Simulation summary

Al<sub>5</sub>Co (P2/m, No. 10) by MACE-MPA-0 (machine-learned potential) => heat of formation -0.11 eV per atom